Computed values

## double perovskite CoPb2TeO6 (C2/m, no. 12), point defect Ga(Co), 1 in every 4 substituted
DFT-LDA results
remark: doubtful: the moment doesn't fit the electron count, so bands are partly filled on this k-mesh
total spin moment per cell: 8.312 μB
maximum local spin moment: 2.373 μB

## orthorhombic MgSiN2 (Pna21), Co substituting for Mg, 1 in 8
r²SCAN+rVV10 results
total spin moment per cell: 3 μB
maximum local spin moment: 2.444 μB

## Al5CoTaTi3 (P4mm, no. 99), neutral point defect Co(Ti) (site 3 of 3), 40-atom supercell
r²SCAN results
remark: doubtful
total spin moment per cell: 4.6 μB

## TaKN2 (I-42d, no. 122), neutral point defect V(K), 32-atom supercell
r²SCAN+D3(BJ)-ATM results
remark: doubtful: the moment doesn't fit the electron count, so bands are partly filled on this k-mesh
total spin moment per cell: 0.852 μB
maximum local spin moment: 0.059 μB